Simulation summary

With WC, we obtain for magnesium nickel oxide (Mg5NiO6) in C2/m a largest atomic spin magnetic moment of 1.522 Bohr magnetons.
Calculations on potassium cobalt tin oxide (K2CoSnO4) in I-4 with TASK yield a largest atomic spin magnetic moment of 2.659 Bohr magnetons.
With r²SCAN, we obtain for the Cl4 F2 Rb2 V1(110) surface in C2/m (5.6 Å film) a largest atomic spin magnetic moment of 0.802 Bohr magnetons.
Calculations on β-UNiO4 with PBEsol+U yield a largest atomic spin magnetic moment of 1.787 Bohr magnetons.